## a-WSi₂, melt-quenched
PBEsol results
remark: not fully relaxed; a learned potential made the glass
shortest distance from W to the nearest W: 2.59 Å
shortest distance from W to the nearest Si: 2.36 Å
shortest distance from Si to the nearest Si: 2.26 Å

## a-Ru₆₀W₁₅N₂₅, melt-quenched
PBEsol results
remark: a learned potential made the glass
shortest distance from W to the nearest W: 2.68 Å
shortest distance from W to the nearest N: 1.88 Å
shortest distance from W to the nearest Ru: 2.42 Å
shortest distance from N to the nearest N: 2.38 Å
shortest distance from N to the nearest Ru: 1.90 Å
shortest distance from Ru to the nearest Ru: 2.42 Å

## Al₅W (P6₃22), chemical (antisite) disorder, long-range order parameter -0.01, where 1 is ordered and 0 random
PBEsol results
remark: a cell changed shape, which a film might not allow
shortest distance from W to the nearest W: 2.64 Å
shortest distance from W to the nearest Al: 2.62 Å
shortest distance from Al to the nearest Al: 2.60 Å